DFT-r2SCAN run on MoHfN2 [Pnma] finished: shear elastic modulus = 174 GPa, elastic modulus = 439 GPa
DFT (LDA) run on NbGeSb [P4/nmm] finished: shear elastic modulus = 97 GPa, elastic modulus = 238 GPa
DFT-r2SCAN run on Al2Y4O [I4/mmm] finished: shear elastic modulus = 41 GPa, elastic modulus = 104 GPa
DFT-r2SCAN run on CrMgLuS4 [Imma] finished: shear elastic modulus = 30 GPa, elastic modulus = 80 GPa